DFT-LDA predicts that NiCo5Pd2 in P3m1 ((0001) in-plane biaxial strain of +3%, no out-of-plane cell relaxation) has a net magnetization of 1.14 μB per atom.
DFT (PBE) gives KSrI3 in P4/mbm an average electron effective mass of 0.35 mₑ.